First-principles data

C$_{15}$H$_{10}$BF$_2$NO in P-1 was studied in r2SCAN+rVV10 shifted to the HSE06 gap, where its n (λ = 589 nm, E at 19° to a) equals 1.57, its refractive index for 589 nm light polarised at an angle of 33° to the b-axis equals 2.05 and its refractive index at 589 nm at 41° to the c axis equals 2.54.
Within DFT-r2SCAN, K$_3$Sb$_4$O$_{10}$(BO$_3$) in P-1 is found to have a theoretical E$_{gap}$ of 2.88 eV.
Tl$_3$Br$_7$F in Cm was studied in r2SCAN+rVV10, where its formation energy per atom equals -0.72 eV atom⁻¹.
Mn$_3$Ga$_2$Cl$_8$ in C2/m was studied in r2SCAN+U+rVV10, where its CB effective mass m$_n$* within the layers equals 6.5 m_e, its electron density-of-states effective mass equals 5.2 m_e, its effective density of states at the conduction band edge at 300 K equals 3e+20 cm⁻³, its energy distance to the next-lowest conduction band with the same spin orientation equals 0.01 eV, its hole effective mass equals 2.9 m_e and its in-plane hole mass equals 3.4 m_e.
Within DFT-r2SCAN, LaCu$_2$GeSi in I4mm is found to have a lanthanum electric field gradient (V$_{zz}$) of 2.64 ×10²¹ V/m², an EFG asymmetry (La) of 0.00, a magnitude of e²qQ/h at the La site of 13.1 MHz, a La NQR frequency ν$_{NQR}$ (highest line) of 2.81 MHz, a copper electric field gradient (V$_{zz}$) of -1.23 ×10²¹ V/m² and an EFG asymmetry (Cu) of 0.11.
Within DFT-r2SCAN, Pr$_5$Si$_4$ in P4$_1$2$_1$2 is found to have a total mag. moment w/o 4f contribution of 1.96 μB per formula unit, a magnetization excluding 4f moments of 0.094 T and a percent spin polarization at the Fermi level excluding 4f moments of 21.
Within r2SCAN+U, Ag2MnO2(PO4) in C2/m is found to have a nearest-neighbour P–O distance of 1.54 Å, a nearest-neighbour Mn–O distance of 1.81 Å and a nearest-neighbour Ag–O distance of 2.18 Å.
Within DFT-r2SCAN, NaY$_2$TaO$_6$ in R3 is found to have a sodium electric field gradient (V$_{zz}$) of 0.92 ×10²¹ V/m², an EFG asymmetry (Na) of 0.00, a magnitude of e²qQ/h at the Na site of 2.32 MHz, a Na NQR frequency ν$_{NQR}$ (highest line) of 1.16 MHz, a tantalum electric field gradient (V$_{zz}$) of 6.15 ×10²¹ V/m² and an EFG asymmetry (Ta) of 0.00.
Within DFT-r2SCAN, CaMgNi3B in P6/mmm is found to have a formation energy per atom of -0.31 eV atom⁻¹.
Within DFT-r2SCAN, Ce$_6$Mg$_{23}$Ge in Fm-3m is found to have a wavelength at the reflectance minimum of 580 nm and a minimum reflectance of the dip of 58 %.
La$_3$NSe$_3$ in Pnma was studied in r2SCAN+rVV10, where its modulus of rigidity (G) equals 26.5 GPa, its tensile modulus equals 67.9 GPa, its Poisson ratio equals 0.28, its theoretical density equals 6.02 g cm⁻³, its B equals 46.6 GPa and its universal anisotropy index A^U equals 0.85.
Within r2SCAN+U, RaCo2CmO5 in P4/mmm (remark: One compound that might be among its lowest competing phases, RaCo4Cm3O12 (structure by analogy, space group Pm, with 20 atoms in its primitive cell), went uncalculated, so the energy above the hull may be too low) is found to have a distance to the convex hull of 28 meV atom⁻¹.